DFT results

compound, space group, system, functional, remark, result
C2H4Sb4, P21/c, -, r2SCAN+D3(BJ), -, density of states within about 0.4 eV of the Fermi level 0.138 states/eV per atom
Ca2La2CuAgO8, Amm2, -, r2SCAN meta-GGA, -, density of states within about 0.4 eV of the Fermi level 0.218 states/eV per atom
tetragonal NaPb2GaO4, #121, -, GGA-PBEsol, -, mean electron effective mass 0.57 m_e
orthorhombic Ga2BPAs2, #44, (001)-plane biaxial strain: +2%, HSE06 hybrid DFT, -, lattice constant a 3.761 Å; lattice constant b 11.47 Å; lattice constant c 5.290 Å; density 4.819 g/cm³; mean distance to the nearest neighbour 2.199 Å; shortest distance from B to its first shell of neighbours 2.095 Å
tetragonal Pd5AuP, #123, -, PET-MAD-S 1.6 (machine-learned potential), -, formation energy -0.35 eV/atom
monoclinic Cu2CdGeSe2Te2, #5, -, MACE-MPA-0 (machine-learned potential), -, volume 26.8 Å³/atom
tetragonal PbGe4SiN8, #82, -, r2SCAN meta-GGA, -, elastic constant C13 151.5 GPa; elastic constant C33 260.5 GPa; elastic constant C44 114.3 GPa; Poisson's ratio (Hill average) 0.303; longitudinal speed of sound in a polycrystal 6.900 km/s; transverse speed of sound in a polycrystal 3.666 km/s
Ge2SSe, Pmc21, -, DFT-LDA, doubtful: it relaxed to a cell whose proportions differ from the given one's by over 8%, hole mass (harmonic mean over directions) 0.332 m_e